First-principles data

Compound  System  Functional  Result
aqueous [MoO(OH)4]⁻  square pyramidal, doublet  B3LYP-D4/C-PCM with 12 explicit outer waters  mean Mo=O distance 1.696 Å; average Mo–OH bond length 1.987 Å; average number of HBs donated to the outer solvating waters 4; avg. no. of H-bonds accepted from outer H₂O 7.7
MoO₄²⁻ (aq)  tetrahedral, singlet  B3LYP-D4/C-PCM with 12 explicit outer waters  mean Mo=O distance 1.772 Å; average number of HBs donated to the outer solvating waters 0.0; avg. no. of H-bonds accepted from outer H₂O 8.7
aqueous [MoO(OH)3(H2O)]  trigonal bipyramidal, doublet  B3LYP-D4/C-PCM with 12 explicit outer waters  mean Mo=O distance 1.687 Å; average Mo–OH bond length 1.963 Å; average molybdenum–water bond length 2.097 Å; average number of HBs donated to the outer solvating waters 5; avg. no. of H-bonds accepted from outer H₂O 5.5